DFT results

When an unsupported 1.11-nm-thick nanosheet with (0001) faces, made of molybdenum phosphide in P6̄m2 (7 atomic planes, Mo termination on each side, ordered F adsorption on the top surface at 5.5 atoms nm⁻²) is calculated with PBEsol on rescaled r²SCAN geometries (remark: not checked against measurements), the adsorption energy per F atom (against ½ F2, negative if bound, without zero-point energy) is -4.10 eV.